DFT results

compound & symmetry & system & method & remark & result \\
\hline
WMoS$_{2}$Se$_{2}$ & #187 & antimony incorporated on the molybdenum sublattice (Sb$_\text{Mo}$), substituted fraction x = 1/4 & HSE03 & doubtful & total spin moment per cell 0.500 μB; largest local magnetic moment (spin contribution) 0.115 μB \\
YSc3O6 & R3 & neutral Sc vacancy (site 3 of 3), 40-atom cell & GGA-PBEsol & - & total spin moment per cell 3 μB; largest local magnetic moment (spin contribution) 0.479 μB \\
trigonal barium silicide & - & (11$\bar{2}$0) surface, thickness t = 8.2 Å & r²SCAN & doubtful: it includes the strain energy of another functional's geometry & surface formation energy 0.5 J m⁻² \\
SrIn2As2 & P63/mmc & - & PET-OMAD-S (machine-learned potential) & - & formation enthalpy -0.6 eV/atom \\
In$_{2}$BiTe$_{3}$ & #164 & (10$\bar{1}$0) surface, thickness t = 15.3 Å & GGA-PBEsol & - & workfunction 4.2 eV \\
ordered Ta$_{0.5}$Nb$_{0.5}$P & #7 & - & GGA-PBEsol & - & volumetric mass density 8.993 g/cc; average nearest-neighbour interatomic distance 2.513 angstrom; cell length a 4.688 angstrom; unit-cell parameter b 4.688 angstrom; unit-cell parameter c 6.111 angstrom; β angle of the conventional unit cell 112.5 ° \\
rutile vanadium(IV) oxide & #136 & (100) surface, thickness t = 6.8 Å & LDA & doubtful & surface formation energy 1.2 J m⁻² \\
CaCdZn$_{2}$Br$_{8}$ & #2 & - & PBE+D3(BJ) & - & average volume per atom 28 Å3/atom \\
CdO & Fm-3m & (110) surface, 6.7 Å film & GGA-PBEsol & doubtful & density of states N(E) averaged over approximately E$_{F}$ ± 0.2 eV 0.145 states/eV per atom \\
Ta2O5 & Pmmn & (010) surface, 13.1 Å film & PW91 & doubtful: it includes the strain energy of another functional's geometry & surface formation energy 0.7 J m⁻² \\
CuZn & - & (110) film, about 8 Å thick, with Ag for the outermost Cu & LDA & - & workfunction 4.8 eV \\
Ni$_{3}$Sn$_{2}$Sb$_{2}$ & #12 & (001) surface, thickness t = 15.3 Å & GGA-PBEsol & - & surface formation energy 0.9 J m⁻² \\
GaAl3N4 & P3m1 & (11-20) surface, 6.3 Å film & GGA-PBEsol & - & ionization potential 5.9 eV \\
beta-Y2Si2O7 & C2/m & - & r²SCAN+rVV10 & - & formation enthalpy -3.6 eV/atom \\
Be3Ga & P-6m2 & neutral Be-on-Ga antisite, 48-atom cell & r²SCAN & - & density of states N(E) averaged over approximately E$_{F}$ ± 0.4 eV 0.210 states/eV per atom \\
RuCuAl$_{4}$ & #129 & (100) surface, thickness t = 6.2 Å & r²SCAN+SOC & doubtful: it includes the strain energy of another functional's geometry & surface formation energy 1.5 J m⁻² \\